Calculated properties

cubic perovskite LAO (uniaxially strained by -1.5% along [110]) was studied in PBE+D4, where its effective mass of electrons equals 0.54 m₀.
Within mBJ, magnesium metatitanate (MgTiO₃) (space group P4mm, No. 99) (remark: doubtful) is found to have an effective mass of electrons of 1.33 m₀.